DFT results

r²SCAN predicts that Cr3Ge [No. 225] (+1% equibiaxial strain in (111), other strain components zero) has a theoretical bandgap of 0.00 eV. Measurements on unstrained Cr3Ge (A15, Pm-3n) find a band gap of 0 eV (a metal, no gap).
HSE gives KBaP [No. 216] ((110) biaxial strain, ε = -1.2%) a theoretical direct gap Eg,dir of 2.001 eV, a ΔE vs. the undeformed cell of 1.645 meV atom⁻¹ and a direction-averaged in-plane stress σip (positive for tension) of -0.565 GPa.
GGA-PBEsol predicts that Ag2CdSiSe4 [No. 121] has a volume per atom of 25.0 A^3/atom.
SCAN gives Y4S3O4 [No. 38] (external pressure of 3 GPa) an electron effective mass m* of 0.38 m_e.
LAK gives ordered RuGe0.5Si0.5 [No. 4] (remark: doubtful: it includes the strain energy of another functional's geometry) a formation energy of -0.43 eV/atom.
MACE-MPA-0 (machine-learned potential) predicts that LaCoPb [P4/nmm] (remark: without LO-TO splitting) has a maximum zone-center phonon frequency (no LO-TO splitting) of 141 1/cm.
SevenNet-l3i5 (machine-learned potential) predicts that L12 TaCo3 [Pm-3m] has a longitudinal sound velocity vl (polycrystalline) of 5.278 km s⁻¹, a vt (polycrystal) of 2.460 km s⁻¹ and a Debye temperature derived from elastic moduli of 359.6 K.
HSE gives Na2CdSiSeS3 [No. 35] a formation energy of -0.95 eV/atom.
LDA predicts that TaPCl [Cm] (+1% biaxial strain in the (001) plane) has a density of states within about 0.2 eV of the Fermi energy of 0.296 states/eV per atom.
HSE gives TaNbVO6 [Cm] (spins parallel) a maximum spin magnetic moment on a single atom of 2.618 Bohr magnetons.
PET-MAD-S 1.6 (machine-learned potential) gives RbLiPtF6 [P-31c] a modulus of rigidity (Hill average) of 14.05 GPa, a VRH-averaged elastic modulus E of 36.24 GPa, a highest Γ-point phonon frequency of the simulation cell of 622.2 1/cm, an energy relative to the P312 ordering of -1.038 meV atom⁻¹, a Poisson's ratio νH in the Hill approximation of 0.289 and a longitudinal sound velocity vl (polycrystalline) of 3.243 km s⁻¹.
r²SCAN gives ordered Cu2Cd0.5Hg0.5Br4 [No. 38] a volume per atom of 27.3 A^3/atom.
PBEsol+DMFT gives V3PtB4 [Pmmm] (+1.5% biaxial strain in the (001) plane) a max. long-lived d moment (PM state) of 0.329 Bohr magnetons, a largest instantaneous d-shell magnetic moment of 1.835 Bohr magnetons and a ratio of the quasiparticle effective mass to the band mass of 1.274.
r²SCAN gives double perovskite Ba2MgUO6 ((111) biaxial strain, ε = +2%) a lowest zone-centre optic mode frequency (negative when imaginary) of -48.70 1/cm, an average high-frequency dielectric constant of 4.037, a direction-averaged n(0) of 2.009 and a double refraction (ne − no) of -0.008.
MGGAC predicts that BeCu2GeS4 [No. 82] has a theoretical bandgap of 1.82 eV.
GGA-PBEsol gives Hf4Rh4Sb3As [P-43m] a theoretical direct gap Eg,dir of 1.158 eV.
mBEEF predicts that BaMgC2N4 [R-3m] has an electron effective mass m* of 0.76 m_e.
GGA-PBEsol predicts that YRhH6 [No. 166] has a lowest zone-centre optic mode frequency (negative when imaginary) of 76.28 1/cm.
HSE gives YAuSnS3 [No. 63] ((001) biaxial strain, ε = +0.75%) a theoretical bandgap of 1.46 eV.
PET-OMat-S (machine-learned potential) gives Ta2InSe2S2 [No. 8] a vt (polycrystal) of 1.616 km s⁻¹ and a Debye temperature derived from elastic moduli of 187.0 K.
HSE gives ordered ZnAl1.5Ga0.5Te4 [No. 5] a theoretical direct gap Eg,dir of 2.437 eV.
r2SCAN+D3(BJ) predicts that AsP3 [No. 160] ((0001) biaxial strain, ε = -0.75%) has an a of 3.406 angstrom, a c-axis length of 25.48 angstrom, a mass per unit volume of 3.265 g/cm3, a mean nearest-neighbor separation of 2.320 angstrom, a minimum first-shell coordination distance d_min of P of 2.285 angstrom and a longest P–X distance (X = first-shell neighbor) of 2.354 angstrom.
rVV10 predicts that C12H4I4O2S4 [No. 2] (external pressure of 3 GPa) has a lowest zone-centre optic mode frequency (negative when imaginary) of 47.85 1/cm.
optB88-vdW gives ordered Au2Cd0.5Hg0.5Br4 [No. 38] (remark: doubtful: it relaxed to a cell whose proportions differ from the given one's by over 8%) a theoretical direct gap Eg,dir of 0.723 eV.